DFT results

* high-temperature Ru₂Ge₃, molybdenum at the germanium position (Mo_Ge) (5-fold site), 4.17% Mo: TPSS net spin moment of the cell 2 μB, largest spin moment on one atom 1.052 μB
* Sc₂Co₃Pt [P6₃/mmc, #194], neutral antisite scandium on the cobalt sublattice (Sc_Co), 36-atom cell, from the pure elements: HSE06 (remark: doubtful: it includes the strain energy of another functional's geometry) formation energy 1.78 eV
* HfNAt [Pmmn]: SCAN+rVV10 mean electron effective mass 0.39 m_e
* ordered In₀.₅Ga₀.₅Sb [Pmc2₁, #26], (010) face, 7.7 Å film: rev-vdW-DF2 electron affinity 4.15 eV
* Cs₂TaI₆ [Fm3̄m, #225], (111) face, 19.7 Å film: PET-OMat-S (machine-learned potential) surface energy 0.03 J/m2
* HfMoSi4 [P4/mmm], (110) surface, 9.1 Å film: HSE06 calculated band gap 0.00 eV
* TaWSSe₃ [P3̄m1, #164]: optB88-vdW density of states within about 0.4 eV of the Fermi level 0.341 states/eV per atom
* Ba₅GaSi₂ [Fmmm, #69], potassium at the barium position (K_Ba) (13-fold site), 1 in 20: r2SCAN substitution energy 0.89 eV
* Y2Ir3Si5 [C2/c], Zn substituting for Si (site 3 of 3), 1 in 20: PBEsol density of states within about 0.4 eV of the Fermi level 0.325 states/eV per atom
* BaSrY₂O₅ [Cm, #8]: MACE-MPA-0 (machine-learned potential) bulk modulus 97 GPa
* HoOH [F-43m], (110) surface, 3.7 Å film: PBEsol+SOC largest spin moment on one atom 3.705 μB, largest orbital moment on one atom, in size 3.443 μB
* GaBN₂ [P4̄m2, #115]: rSCAN (remark: doubtful: it includes the strain energy of another functional's geometry) energy of mixing from GaN and BN in the F-43m structure 383.3 meV/atom
* Ca₃MgS₂O₂ [Cmmm, #65]: MACE-MPA-0 (machine-learned potential) shear modulus (Hill average) 53.11 GPa, Young's modulus (Hill average) 129.4 GPa, highest zone-centre vibration of the computed cell 461.2 cm⁻¹, Poisson's ratio (Hill average) 0.218, longitudinal speed of sound in a polycrystal 7.336 km/s, transverse speed of sound in a polycrystal 4.404 km/s
* Ba2CuO2F [R-3m], neutral O vacancy, 42-atom cell, from the pure elements: r2SCAN formation energy 5.13 eV
* μ-Nb₇Fe₆, (101̄1) face, 4.2 Å film: r²SCAN+rVV10 density of states within about 0.2 eV of the Fermi level 1.092 states/eV per atom, spin polarisation near the Fermi level -12.59 %, largest spin moment on one atom 2.965 μB
* Pd10AgAu [P4/mmm]: PBEsol density of states within about 0.4 eV of the Fermi level 1.429 states/eV per atom, energy of mixing from Pd5Au and Pd5Ag in the P4/mmm structure -4.135 meV/atom